{"formula": "elementary step Ru(CH3NC(CH3)NCH2)(ads) → Ru(ads) + CH3NC(CH3)NCH2(ads) on the Ru(10-11) surface", "xc": "r²SCAN+rVV10//rev-vdW-DF2", "remark": "the same calculation in rev-vdW-DF2 missed its lab check; an earlier saddle may be higher", "activation barrier relative to the adsorbed reactant [eV]": 0.47}